DFT results

With TASK, we obtain for interstitial H near the GeO2/Ge(111) interface (amorphous GeO2 layer, 1.5 Å away from interface 1, bonded to 1 oxygen atom(s) when the charge is +1 and 1 when it is -1) (remark: one site in one model; shallow levels aren't counted; the H stays a proton, with its electrons on the stack's own atoms) a ground-state charge state in the p-type limit (EF at the Ge VBM) of 1 e and a q at EF = E_CBM of Ge of -1 e.
With HSE06 hybrid DFT, we obtain for a Ge monovacancy near the interface between Al2O3 and Ge(001) (4.7 Å inside the Ge from Ge/Al2O3 interface 1 (top (001) face of Ge), site with 4 bonds to Ge) (remark: one site in one model; shallow levels aren't counted) a ground-state charge state in the p-type limit (EF at the Ge VBM) of -2 e and a q at EF = E_CBM of Ge of -3 e.